Simulation summary

[r²SCAN] Au₂HPS₄ (P1) (remark: doubtful): effective mass of electrons = 0.88 m0
[r²SCAN] Ga3AlAsSbP2 (Pmm2) (remark: doubtful): effective mass of electrons = 0.18 m0
[r²SCAN] NaGaSi (P63/mmc): effective mass of electrons = 0.41 m0
[mBEEF] Ba₃GeS₄O (R3m): effective mass of electrons = 0.67 m0
[MVS] Rb₂GeF₄Br₂ (I4/mmm): effective mass of electrons = 0.67 m0
[r²SCAN] CuCd₂GaSe₄ (I4̄): effective mass of electrons = 0.07 m0
[rVV10+SOC] Pb₂NiF₆ (P3̄): effective mass of electrons = 2.37 m0
[LDA] NaBiTe2 (R3m): effective mass of electrons = 0.13 m0